DFT results

We ran HSE06@PBE on K2HgSnTe4 (I-42m) and found that its calculated minimum vertical band gap is 1.299 eV.